Calculated properties

Calculations on HCOOH* → COOH* + H* on Ru(0001) at a precoverage of 1.3 COD per nm² (1.59 nm² cell, cod: 1,5-cyclooctadiene) with optB88-vdW//rev-vdW-DF2 (remark: the same calculation in rev-vdW-DF2 missed its lab check on clean surfaces' barriers) yield a barrier height from the adsorbed reactant to the transition state of 0.41 eV and an Ea of the reverse step, with the products adsorbed apart as the reference of 1.29 eV.
Calculations on the dissociation of adsorbed H2O into adsorbed OH and H on CH2CHCH2-precovered Ir(211) (1.8 CH2CHCH2 per nm²) (1.09 nm² cell) with RPBE//rev-vdW-DF2 yield a barrier height from the adsorbed reactant to the transition state of 0.45 eV, an Ea of the reverse step, with the products adsorbed apart as the reference of 1.14 eV and a transition-state energy relative to that on the clean surface, both referenced to the gas phase of 0.05 eV.